optB88-vdW run on rhombohedral TaWS4 (R3m, no. 160), m/n superlattice, m = 2, n = 2 finished: calculated electronic band gap = 0.00 eV